Formula; Space group; Theory; Spin splitting of the valence band [meV]; Linear spin-splitting coefficient for holes [eV Å]; Conduction-electron spin splitting [meV]; Spin-splitting coefficient αCB [eV Å]
C₉H₉ClN₄O; P1̄; r2SCAN+SOC; 0.00; 0.00; 0.00; 0.00
C₁₆H₃₀N₄O₂S₂; P1̄; r2SCAN+SOC; 0.00; 0.00; 0.00; 0.00
C₈H₁₂FeK₂N₁₂; R3̄; r2SCAN+SOC; 0.00; 0.00; 0.00; 0.00
RhRbSe₂; R3̄m; r2SCAN+SOC; 0.00; 0.00; 0.00; 0.00
Al₃KRb₂F₁₂; R3̄m; r2SCAN+SOC; 0.00; 0.00; 0.00; 0.00
Pb6B10O21; P-1; r2SCAN+SOC; 0.00; 0.00; 0.00; 0.00
RhAgBr₄; C2/m; r2SCAN+SOC; 0.00; 0.00; 0.00; 0.00
thallium oxyfluoride; Pnma; r2SCAN+SOC; 0.00; 0.00; 0.00; 0.00